At the r²SCAN level, C on As's site next to interstitial H in zinc-blende AlAs [F-43m] (in its lowest form at each charge) (remark: not checked against measurements) shows a relaxation volume in charge state 0 of -13.7 Å³, a slope of the defect formation energy versus biaxial strain in the (001) plane (tensile positive) for charge state 0 of 68 meV/%, a strain derivative of the defect formation energy for uniaxial stress along [110] (tensile strain positive), charge state 0, minimum over defect orientations of 9 meV/% and a strain sensitivity of the defect formation energy under [110] uniaxial tensile stress, signed maximum over orientations (q = 0) of 58 meV/%.

At the r2SCAN on r2SCAN+rVV10 geometries level, a Hf atom (bonded to 3 N and 5 C) of intact adsorbed HfCp(NMe2)3 on clean (110) surface of NiAl (coverage 1.08 per nm²) shows a Bader charge on Hf in the ground state of 2.26 e.

At the GGA-PBEsol level, interstitial N at the coincidence interface of Al3Sc(111) with N-terminated TiN(111) (one solute atom per 0.87 nm², matched at 1:4 surface cells, rotated by 0°, TiN strained by -3.4% and -3.4%) (remark: not checked against measurements; an idealized interface, with no sites tried inside the TiN) shows a segregation energy at the most stable site, relative to an interstitial site in bulk Al₃Sc (negative = favourable) of 0.03 eV.

At the ωB97M-V//ωB97X-D3(BJ) level, gaseous GaMe(NEt2) (name: (diethylamido)(methyl)gallium) shows a root-mean-square radius of the orbital emptied on vertical ionisation of 1.9 angstrom.

At the rev-vdW-DF2//r2SCAN+rVV10 level, the reaction 2 As (top layer) → As2(g) + a dimer vacancy (desorption of a group V dimer) at the two atoms of one dimer (bare As and bare As) on clean Si(001)-2×1 at an in-plane strain of +3.0% (2.51 nm² cell) (remark: not checked against measurements; no saddle was found) shows an energy barrier measured from the start of the path of 4.70 eV and an overall activation energy, largest rise from any state to a later one, with desorption included of 4.86 eV.

According to ωB97M-V//ωB97X-D3(BJ), the polar dissociation of an isolated ZrCl₃(NCO) molecule to ZrCl₂(NCO)⁺ and Cl⁻ by electron impact (remark: not checked against measurements) has an Eth (thermochemical, 0 K) of 8.97 eV.

According to LDA, R-type 2L-WSe₂ in a sliding-induced stacking transition from AbA BcB to AbA CaC (at -4% biaxial strain, sites lettered from the bottom, anions in capitals) (remark: not checked against measurements; the LDA lacks long-range dispersion) has an energy per unit area required to separate the layers of 12.06 meV/Å².

According to ωB97M-V//ωB97X-D3(BJ), gaseous MoCl2(OMe)⁺ (cation of: dichloro(methoxo)molybdenum) has a multiplicity of the electronic ground state of 3.

According to ωB97M-V/C-PCM//B3LYP-D4, the cleavage of the Ge–O bond by H₂O₂ (O–O bond retained) in water for the GeF₃-OGe(OH)₃ cluster model of GeO₂ (3 further explicit waters, etchant at 1 mol/L, an alternative to the lowest path found, associative path) (remark: this method missed its lab check; rough, as a constrained structure stands in for a saddle) has a Gibbs free energy barrier at 25 °C (largest rise from the reactants or any preceding minimum) of 47.0 kJ/mol.

At the HSE level, a niobium interstitial (Nbᵢ) in Si-I (charge +2, spin 3/2, about Td symmetry, nucleus: Si with 4 Si at 2.35 to 2.36 Å, 5.96 Å from the atom with the most spin, mean of 12 alike) (remark: sensitive to the k-mesh; the isotropic part lacks core polarization) shows a smallest-magnitude principal value of the ²⁹Si hyperfine tensor of -1.48 MHz, a ²⁹Si hyperfine parameter A2 (principal values ordered by magnitude) of -1.48 MHz and a largest-magnitude principal value of the ²⁹Si hyperfine tensor of -2.45 MHz.

At the r²SCAN level, Si on W's site paired with one W vacancy in W5Si3 [I4/mcm] (remark: this method missed its lab check on diffusion in compounds) shows an E_f,eff (300 °C, stoichiometric composition) of 2.67 eV.

At the RPBE level, Sn on Cu's site in θ-CuAl2 [I4/mcm] (remark: not checked against measurements) shows a relaxation volume ΔV_rel of 20.5 Å³, a dE_f/dε for biaxial strain in the (001) plane, tension positive of -108 meV/% and a slope of defect formation energy vs. axial tensile strain, uniaxial stress in the [100] direction of -35 meV/%.

According to HSE06+rVV10 on r2SCAN+rVV10 geometries, single Re atom on free-standing graphene with a six-atom vacancy (one ring removed) whose 6 edge atoms are substituted by O (remark: not checked against measurements) has an Eb for penetration through the sheet, from the landing site of 0.57 eV.

According to ωB97M-V//ωB97X-D3(BJ), non-resonant production of the fragment ion pair Cu⁻ + NH₃⁺ by electron impact on gaseous Cu(NH₃) (remark: not checked against measurements) has an Eth (thermochemical, 0 K) of 9.54 eV.

According to r2SCAN+rVV10, 2,2,6,6-tetramethyl-3,5-heptanedione (enol) adsorbed on amorphous Si3N4 with 4.3 NH2 and 4.3 NH per nm² (coverage 0.43 per nm², intact) (remark: one small patch, and a learned potential made the glass; the surface is metastable, as it has a lower form; at best metastable, as a reacted form is lower in r2SCAN+rVV10) has a shortest non-bonded adsorbate H to surface H distance of 2.13 angstrom and a largest change in O–H bond distance upon adsorption of -0.013 angstrom.

At the PBE0-D3(BJ)//ωB97X-D3(BJ) level, the gas-phase dissociative ionization e⁻ + Al(dmae) → Al + dmae⁺ (rearranged) + 2 e⁻ (dmae: 2-dimethylaminoethoxo) (remark: not checked against measurements) shows an Eth (thermochemical, 0 K) of 10.06 eV.